First-principles data

MoNbNiTa in F-43m | HSE06 (remark: doubtful: a missing or small moment may come from starting with too little spin, or none) | density of electronic states g(E) within roughly 0.2 eV on either side of the Fermi level: 0.834 states/eV per atom | average vF: 3.802 10⁵ m/s
I6Mg2Zn in C2/m | SCAN0 | theoretical energy band gap: 4.36 eV